Simulation summary

DFT (r2SCAN) run on cubic Ta₆FeIn (Pm-3, cubic) finished: Fe-site μ_spin magnitude (incl. SOC) = 2.52 μ_B
r2SCAN+U+rVV10 run on RbCu2OsCl8 (P-1) finished: Cu-site μ_spin magnitude (incl. SOC) = 0.25 μ_B, Os-site μ_spin magnitude (incl. SOC) = 1.19 μ_B, total spin magnetic moment with spin-orbit coupling = 2.89 μB per formula unit
r2SCAN+rVV10 run on In2UBr4F2 (C2/m) finished: U-site μ_spin magnitude (incl. SOC) = 1.48 μ_B, total spin magnetic moment with spin-orbit coupling = 1.90 μB per formula unit
DFT (r2SCAN) run on Mn2Co2IrPdAl2 (P-4m2) finished: Mn-site μ_spin magnitude (incl. SOC) = 3.45 μ_B, Co-site μ_spin magnitude (incl. SOC) = 1.32 μ_B, Pd-site μ_spin magnitude (incl. SOC) = 0.23 μ_B, total spin magnetic moment with spin-orbit coupling = 9.25 μB per formula unit
DFT (r2SCAN) run on orthorhombic Mn₅Rh₆Sn (Immm, orthorhombic) finished: Mn-site μ_spin magnitude (incl. SOC) = 3.94 μ_B
DFT (r2SCAN) run on monoclinic KCoNpS₃ (P2₁/m, monoclinic) finished: Co-site μ_spin magnitude (incl. SOC) = 2.06 μ_B, Np-site μ_spin magnitude (incl. SOC) = 3.00 μ_B
DFT (r2SCAN) run on Th4AmO10 (I4/mmm) finished: Am-site μ_spin magnitude (incl. SOC) = 4.66 μ_B, total spin magnetic moment with spin-orbit coupling = 4.83 μB per formula unit
r2SCAN+U run on Na2PuO4 (Pbam) finished: Pu-site μ_spin magnitude (incl. SOC) = 1.72 μ_B, total spin magnetic moment with spin-orbit coupling = 1.88 μB per formula unit
r2SCAN+U run on orthorhombic Ba₄Fe₂PtO₁₀ (Cmce, orthorhombic) finished: Fe-site μ_spin magnitude (incl. SOC) = 3.37 μ_B, total spin magnetic moment with spin-orbit coupling = 8.01 μB per formula unit
DFT (r2SCAN) run on monoclinic TiNbAu (P2₁/m, monoclinic) finished: Ti-site μ_spin magnitude (incl. SOC) = 0.54 μ_B
r2SCAN+U+rVV10 run on Rb3PbCr2Cl9 (C2) finished: Cr-site μ_spin magnitude (incl. SOC) = 3.44 μ_B, total spin magnetic moment with spin-orbit coupling = 7.99 μB per formula unit
DFT (r2SCAN) run on tetragonal Zr₂TiPt (P4/mmm, tetragonal) finished: Ti-site μ_spin magnitude (incl. SOC) = 1.35 μ_B
r2SCAN+U run on trigonal SrCoOsO₆ (P312, trigonal) finished: Os-site μ_spin magnitude (incl. SOC) = 0.38 μ_B
r2SCAN+rVV10 run on triclinic BaAg₂OsCl₈ (P-1, triclinic) finished: Os-site μ_spin magnitude (incl. SOC) = 1.00 μ_B
DFT (r2SCAN) run on tetragonal Ca₂CoPt₃Si₄ (P-4m2, tetragonal) finished: Co-site μ_spin magnitude (incl. SOC) = 1.15 μ_B
DFT (r2SCAN) run on hexagonal YbFe₆Ge₆ (P6/mmm, hexagonal) finished: Fe-site μ_spin magnitude (incl. SOC) = 2.55 μ_B
DFT (r2SCAN) run on tetragonal Ti₂Ni₂RhIrGa₂ (P-4m2, tetragonal) finished: Ni-site μ_spin magnitude (incl. SOC) = 0.67 μ_B
DFT (r2SCAN) run on triclinic Cs₂Pu₃O₈(TeO₃)₂ (P-1, triclinic) finished: Pu-site μ_spin magnitude (incl. SOC) = 1.53 μ_B, total spin magnetic moment with spin-orbit coupling = 1.88 μB per formula unit
DFT (r2SCAN) run on rhombohedral Rb₂Li₂PuO₆ (R-3m, rhombohedral) finished: Pu-site μ_spin magnitude (incl. SOC) = 0.21 μ_B, total spin magnetic moment with spin-orbit coupling = 0.13 μB per formula unit
r2SCAN+U+rVV10 run on TlMnInBr4 (P21/m) finished: Mn-site μ_spin magnitude (incl. SOC) = 4.38 μ_B
DFT (r2SCAN) run on monoclinic HgRhTeO₆ (C2/c, monoclinic) finished: Rh-site μ_spin magnitude (incl. SOC) = 0.47 μ_B, total spin magnetic moment with spin-orbit coupling = 0.99 μB per formula unit
DFT (r2SCAN) run on tetragonal Hf₄FeZn₃ (P4/mmm, tetragonal) finished: Fe-site μ_spin magnitude (incl. SOC) = 1.64 μ_B
DFT (r2SCAN) run on Sc2WFe3 (P63/mmc) finished: Fe-site μ_spin magnitude (incl. SOC) = 2.27 μ_B
r2SCAN+U+rVV10 run on monoclinic Co₂PoO₃Cl₂ (P2₁/m, monoclinic) finished: Co-site μ_spin magnitude (incl. SOC) = 2.53 μ_B
DFT (r2SCAN) run on tetragonal Tl₂Ba₃SrCu₂HgO₁₀ (I4mm, tetragonal) finished: Cu-site μ_spin magnitude (incl. SOC) = 0.46 μ_B
DFT (r2SCAN) run on orthorhombic NaCuNpSe₃ (Cmcm, orthorhombic) finished: Np-site μ_spin magnitude (incl. SOC) = 2.94 μ_B
r2SCAN+rVV10 run on C8H24MnN2Se10Sn4 (I-4) finished: Mn-site μ_spin magnitude (incl. SOC) = 4.27 μ_B
DFT (r2SCAN) run on tetragonal Ta₂MnRu₅B₂ (P4/mbm, tetragonal) finished: Mn-site μ_spin magnitude (incl. SOC) = 3.28 μ_B, total spin magnetic moment with spin-orbit coupling = 2.77 μB per formula unit
DFT (r2SCAN) run on triclinic KPuSn₂F₈ (P-1, triclinic) finished: Pu-site μ_spin magnitude (incl. SOC) = 4.17 μ_B, total spin magnetic moment with spin-orbit coupling = 4.86 μB per formula unit
DFT (r2SCAN) run on tetragonal LiCm₅S₈ (I-4, tetragonal) finished: magnitude of the Cm spin magnetic moment with spin-orbit coupling = 6.52 μ_B, total spin magnetic moment with spin-orbit coupling = 6.83 μB per formula unit
r2SCAN+rVV10 run on monoclinic Rb₂USnS₄ (P2/m, monoclinic) finished: U-site μ_spin magnitude (incl. SOC) = 1.81 μ_B
DFT (r2SCAN) run on tetragonal Sc₂NiPt₃Si₄ (P-4m2, tetragonal) finished: Ni-site μ_spin magnitude (incl. SOC) = 0.42 μ_B